Simulation summary

Q: What does PBE give for In4SbBi3 [Pmma] ([100], [001] shear strain component = +2.25%) (remark: doubtful)?
A: The energy relative to the unstrained cell is 0.757 meV/atom.

Task: estimate the PET-OMat-S (machine-learned potential) result for NbTaAsN [Pc].
Answer: shear modulus (Hill average) 45.95 GPa and Young's modulus (Hill average) 123.3 GPa

Task: estimate the PBE result for tetragonal diplatinum silicide ((110) plane strained biaxially by +2.4%, remaining dimensions unchanged).
Answer: calculated band gap 0.00 eV

Task: estimate the PET-OMat-S (machine-learned potential) result for Sn4Ag2HfCa [P4/mmm].
Answer: lowest optical phonon at the zone centre (negative if imaginary) 47.32 cm⁻¹